Simulation summary

4H-SiC(0001) contacted by Co<sub>2</sub>Si | r²SCAN with HSE06 band edges (remark: this method failed its lab check) | E<sub>c</sub> − E<sub>F</sub> at the interface 1.55 eV | E<sub>F</sub> − E<sub>v</sub> at the interface 1.58 eV
amorphous Ta<sub>0.7</sub>In<sub>0.3</sub>O<sub>2.2</sub>–GaN interface | r²SCAN with hybrid band edges (remark: a learned potential made the glass) | valence band offset (barrier for holes) 1.259 eV
Pt(001) on VSi-terminated V<sub>3</sub>Si(001) | r²SCAN+rVV10 | equilibrium interface separation d<sub>eq</sub> 1.86 Å
6H-SiC(0001) contacted by ScRe<sub>2</sub> | DFT-r2SCAN | interfacial energy σ 0.98 J/m2
AlN(10-10) contacted by ScPd | DFT-r2SCAN | interfacial energy σ 0.91 J/m2
Bi(0001) on YPt<sub>2</sub>(100) | r²SCAN+rVV10 | work of interfacial separation 1.68 J/m2 | minimum atom–atom distance between film and substrate 2.74 Å | ΔΦ (Bi relative to YPt<sub>2</sub>) 0.14 eV
VRh<sub>3</sub>(100)/TiO<sub>2</sub>(112) [I4<sub>1</sub>/amd] contact | r²SCAN+rVV10 with HSE06 band edges (remark: this method failed a lab check: a barrier's change between two metals on one substrate) | E<sub>c</sub> − E<sub>F</sub> at the interface 0.30 eV | E<sub>F</sub> − E<sub>v</sub> at the interface 3.29 eV
crystalline HfW on amorphous ZrO2 | DFT-r2SCAN (remark: a learned potential made the glass; this method failed its lab check) | effective metal work function 3.775 eV
PtSn<sub>2</sub>(111) on SnO(001) | r²SCAN+rVV10 (remark: this method failed a lab check: work of separation) | work of interfacial separation 0.45 J/m2
single-layer Bi<sub>2</sub>Se<sub>3</sub> contacted by VN(100) | r²SCAN+rVV10 | unrelaxed work of separation W<sub>sep</sub> 0.545 J/m2 | interfacial separation d<sub>int</sub> 2.976 Å | contact work function 3.789 eV | vacuum level shift on adding the 2D layer 0.773 eV
W<sub>2</sub>C(010) on BAs(110) | r²SCAN+rVV10 (remark: this method failed a lab check: work of separation) | work of interfacial separation 3.82 J/m2
KNdS<sub>2</sub>(10-14) on CaMg<sub>2</sub>As<sub>2</sub>(10-11) | r²SCAN+rVV10 | work of interfacial separation 0.81 J/m2 | minimum atom–atom distance between film and substrate 2.47 Å | dipole-induced potential shift at the interface -0.53 eV
InGaSb<sub>2</sub>(001) [zincblende (100)] on CdSnAs<sub>2</sub>(100), fit 3 | DFT-HSE06 (remark: not checked against measurements) | valence band step from CdSnAs<sub>2</sub> to InGaSb<sub>2</sub> 0.57 eV | conduction band step from CdSnAs<sub>2</sub> to InGaSb<sub>2</sub> 0.50 eV
Re<sub>3</sub>La deposited on amorphous Al<sub>2</sub>O<sub>3</sub> | DFT-r2SCAN (remark: a learned potential made the glass; this method failed a lab check: effective work function on HfO₂) | effective metal work function 3.471 eV
crystalline Ti3MoN4 on amorphous Al2O3 | DFT-r2SCAN (remark: a learned potential made the glass) | work function of the separated electrode 3.023 eV | unrelaxed work of separation 1.310 J/m2
Cr(110) on Y<sub>2</sub>O<sub>3</sub>(110) | r²SCAN+rVV10 (remark: this method failed a lab check: a work of adhesion's change between two substrates) | work of separation (WoS) 1.39 J/m2 | work of adhesion (limited to the metal's work of cohesion) 1.39 J/m2 | θ<sub>c</sub> 124 °